1. Li$_{3}$SbS$_{4}$ (P-43m), +1% equibiaxial strain in (001): HISS computed minimum direct band gap 2.949 eV
2. Ca$_{5}$Se$_{4}$Te (I4/m), -1% equibiaxial strain in (001): WC computed minimum direct band gap 2.258 eV